Calculated properties

Formula & Space group & Case & Functional & Result & experiment \\
\hline
tavorite Fe(SO4)F & C2/c & start: r²SCAN & spin-polarised G0W0 from r²SCAN & E(lowest empty d) − E_CBM (G0W0, r2SCAN starting point) 0.00 eV & - \\
VMo2P3 & P-6m2 & - & DFT (r2SCAN) & ΔHf -0.76 eV/atom & - \\
Na3Ir4Ge4 & I-43m & - & DFT (r2SCAN) & ΔHf -0.37 eV/atom & - \\
CsNbSe3 & P63mc & - & HSEsol & total magnetic moment per atom 0.00 μB per atom & - \\
KInSnS4 & P21/m & - & DFT (PBE) & calculated density 3.44 g/cm3; energy above the convex hull of competing phases -24 meV atom⁻¹; cohesive energy (E_coh) 3.39 eV/atom & KInSnS4 (trigonal): density 3.4399 g/cm³ (calculated from X-ray cell) \\
CuNbS2 & R3m & - & DFT (PBEsol) & ΔHf -0.87 eV/atom & - \\
Rb2Pt3Se4 & Fmmm & - & HSEsol & computed smallest direct gap 2.11 eV; calculated density 7.30 g/cm3; energy above the convex hull of competing phases -17 meV atom⁻¹ & - \\
Cu2MnCl4 & Cmmm & - & DFT (r2SCAN) & ΔHf -0.99 eV/atom & - \\